Computed values

monoclinic SnSi3O8 [P2/m], -0.8% (001) biaxial strain
functional: MACE-MPA-0 (machine-learned potential)
E_strained − E_unstrained: 1.613 meV per atom
average in-plane normal stress (+ tensile, − compressive): -3.556 GPa

rhombohedral In5PSb4 [R3m], -1.5% axial strain in the [0001] direction
functional: PET-OMAD-S (machine-learned potential)
E_strained − E_unstrained: 1.715 meV per atom
uniaxial normal stress (compression negative): -1.088 GPa